DFT (r2SCAN) gives La₂OSeF₂ [R3̄m] (at 600 K) a grain-interior phonon thermal conductivity parallel to a at 100 nm grain size of 1.9 W/(m·K), a grain-interior phonon thermal conductivity parallel to b at 100 nm grain size of 1.9 W/(m·K) and a κL ∥ c (within one 100 nm grain) of 1.1 W/(m·K). DFT (r2SCAN) gives Sr₃In(BO₃)₃ [R3̄] a pressure coefficient dω/dp of the highest optical phonon of 5.7 cm-1/GPa, a −∂ln ν/∂ln V for the topmost phonon mode of 0.38, a minimum mode Grüneisen parameter for frequencies at or above 50 cm-1 of -0.08 and a bulk modulus (K) of 88 GPa. r2SCAN+U predicts that BaNiF₆ (barium hexafluoronickelate(IV)) [R3̄m] (remark: has imaginary modes) has an electronic dielectric constant of 2.87, a refractive index of 1.69, an optical birefringence of 0.058, a normal-incidence reflectance below the band gap of 0.066, an αel of 9.88 Å³ per formula unit and a wavenumber of the highest-lying longitudinal polar phonon of 686 1/cm. r2SCAN+SOC gives positive charge carriers (holes) in PdGeS [Pca2₁] (remark: The undoped crystal's own electrons and holes change the coefficient by 10 μV/K or more up to 10¹⁸ per cm³ at 300 K, up to 10¹⁹ at 600 K and up to 10²⁰ at 900 K, and the second set's often at heavier doping and lower temperature too. Those values, of which some even have their sign reversed, hang on the gap, and on giving electrons and holes the same relaxation time. r2SCAN usually makes a gap too narrow. HSE06 gives these bands a gap of 0.46 eV) a Seebeck coefficient at 600 K and a carrier concentration of 1e+18 cm⁻³ of -87 μV K⁻¹, a Seebeck coefficient at 600 K and a carrier concentration of 1e+19 cm⁻³ of 225 μV K⁻¹, a Seebeck coefficient at 600 K and a carrier concentration of 1e+20 cm⁻³ of 237 μV K⁻¹ and a Seebeck coefficient at 600 K and a carrier concentration of 1e+21 cm⁻³ of 112 μV K⁻¹. DFT (r2SCAN) gives Ga₅P₃Se₃ [Pmm2] (remark: signs depend on the cell's orientation) a r51 (electronic contribution) of 2.62 pm/V, a r13 (electronic contribution) of 2.61 pm/V, a r42 (electronic contribution) of -2.59 pm/V, a r23 (electronic contribution) of -2.58 pm/V and a r33 (electronic contribution) of 0.60 pm/V. DFT (r2SCAN) gives LiAlGe [F-43m] an electronic dielectric constant of 13.5, an ionic part of the relative permittivity of 3.42, a refractive index of 3.67, an optical birefringence of 0.000, a normal-incidence reflectance below the band gap of 0.327 and an αel of 10.2 Å³ per formula unit. hybrid DFT (HSE06) gives KCuPO4 [Cmce] an electronic dielectric constant of 2.60, a refractive index of 1.61, an optical birefringence of 0.066, a normal-incidence reflectance below the band gap of 0.055 and an αel of 8.46 Å³ per formula unit. r2SCAN+rVV10 gives Ga₂SnGeS₆ [Fdd2] (remark: without LO-TO splitting) a highest phonon wavenumber at q = 0 (without LO–TO splitting) of 422 1/cm. DFT (r2SCAN) predicts that Ba₃CuPtO₆ [C2/c] has an upper limit of the phonon spectrum of 596 1/cm, a centroid of the phonon DOS of 276 1/cm, a Debye temperature from the mean phonon frequency of 529 K, a largest phonon band gap of 0 1/cm, an energy of zero-point lattice vibrations of 51.3 meV atom⁻¹ and a gravimetric heat capacity at constant volume (298 K) of 0.300 kJ/(kg K). DFT (r2SCAN) predicts that the Ge 3d core level of TaNiGe [Pnma] (reference: germanium, in space group 227) has an electron binding energy with the Fermi level taken as zero of 28.53 eV, a binding energy shift ΔEB of -0.83 eV, an initial-state contribution to the core-level shift of -0.60 eV and a BE shift due to core-hole screening of -0.23 eV. r2SCAN+rVV10 predicts that PaOBr₃ (protactinium(V) oxybromide) [C2/m] has an average on-site force constant of Pa of 328 N/m, an average on-site force constant of O of 171 N/m and an average on-site force constant of Br of 69 N/m. r2SCAN+rVV10 and r2SCAN predicts that CuAlBr₄ (cuprous aluminum tetrabromide) [P4̄2c] (remark: signs depend on the cell's orientation) has a piezoelectric coefficient d14 of 5.4 pC/N and a piezoelectric coefficient d36 of 11.7 pC/N.